Crystal & Space group & System & Method & Remark & Result \\
\hline
trigonal InGa$_5$N$_3$As$_3$ & P3m1 & $\mathrm{C_{N}}$ defect (site 1 of 3), substitution level 1/12 & PBEsol & doubtful & net spin moment of the cell 0.302 μB; largest spin moment on one atom 0.025 μB \\
inverse spinel nickel cobalt oxide & Imma & neutral $\mathrm{Co_{Ni}}$ defect, 28-atom simulation cell & HSE06 & doubtful & net spin moment of the cell 13 μB; largest spin moment on one atom 2.672 μB \\
FeAl2 & Fddd & neutral Al vacancy, 48-atom cell & LAK & doubtful: the moment doesn't fit the electron count, so bands are partly filled on this k-mesh & net spin moment of the cell 21.59 μB; largest spin moment on one atom 2.111 μB \\
triclinic Ga$_8$Se$_3$S$_5$ & P1 & neutral $\mathrm{V_{Ga}}$ defect (site 1 of 8), 32-atom simulation cell & HSE06+D3(BJ) & doubtful & net spin moment of the cell 1 μB \\
Hg2Zn2S3Se & Cm & Bi substituting for Se, 1 in 4 & optPBE-vdW & doubtful & net spin moment of the cell 0.185 μB; largest spin moment on one atom 0.047 μB \\
rhombohedral Sb$_2$Se$_2$Te & R$\bar{3}$m & $\mathrm{Pt_{Sb}}$ defect, substitution level 1/26 & r2SCAN & - & net spin moment of the cell 1 μB; largest spin moment on one atom 0.297 μB \\
trigonal TiSn$_3$S$_8$ & P3m1 & neutral $\mathrm{V_{S}}$ defect (site 1 of 8), 48-atom simulation cell & rVV10 & doubtful: the moment doesn't fit the electron count, so bands are partly filled on this k-mesh & net spin moment of the cell 1.778 μB; largest spin moment on one atom 0.467 μB \\
orthorhombic AgCNS & Pnnm & Fe substituting for Ag, 1 in 8 & r2SCAN & - & net spin moment of the cell 3 μB; largest spin moment on one atom 2.554 μB \\
monoclinic Sc$_2$GaAlN$_4$ & Cm & $\mathrm{Si_{Al}}$ defect, substitution level 1/4 & r2SCAN+D3(BJ)-ATM & - & net spin moment of the cell 1 μB; largest spin moment on one atom 0.087 μB \\
fergusonite lutetium orthoniobate & C2/c & $\mathrm{P_{O}}$ defect (4-fold site), dopant: P, 12.5% & PBEsol & - & net spin moment of the cell 1 μB; largest spin moment on one atom 0.402 μB \\
rhombohedral Rb$_3$LaCl$_6$ & R$\bar{3}$ & $\mathrm{Se_{Cl}}$ defect, substitution level 1/18 & r2SCAN & - & net spin moment of the cell 1 μB; largest spin moment on one atom 0.742 μB \\
monoclinic ZnBi$_2$F$_8$ & C2/m & $\mathrm{S_{F}}$ defect (next to 1 Bi and 1 Zn), substitution level 1/32 & r2SCAN+D4 & - & net spin moment of the cell 1 μB; largest spin moment on one atom 0.663 μB \\
orthorhombic In$_5$AlP$_6$ & Pmm2 & neutral $\mathrm{V_{P}}$ defect (site 3 of 4), 24-atom simulation cell & r2SCAN+D4 & doubtful: the moment doesn't fit the electron count, so bands are partly filled on this k-mesh & net spin moment of the cell 0.885 μB; largest spin moment on one atom 0.105 μB \\
half-Heusler NbCoGe & - & neutral $\mathrm{Co_{i}}$ defect, 48-atom simulation cell & PBEsol & doubtful: the moment doesn't fit the electron count, so bands are partly filled on this k-mesh & net spin moment of the cell 1.998 μB; largest spin moment on one atom 1.238 μB \\
1T-titanium disulphide & P$\bar{3}$m1 & $\mathrm{Fe_{Ti}}$ defect, dopant: Fe, 25% & PBEsol+SOC & doubtful: the moment doesn't fit the electron count, so bands are partly filled on this k-mesh & net spin moment of the cell 1.89 μB; largest spin moment on one atom 1.757 μB; largest orbital moment on one atom, in size 0.093 μB \\
SrRuO3 & I4/mcm & Ir substituting for Ru, 1 in 8 & HSE06 & - & net spin moment of the cell 15 μB; largest spin moment on one atom 1.617 μB \\